First-principles data

- Hg5Fe4Pr4Tb5 (space group P4/mmm): DFT (PBE) average volume per atom 24.7 Å³ per atom
- SrAl2SnO6 (space group R32): SevenNet-l3i5 (machine-learned potential) average volume per atom 10.7 Å³ per atom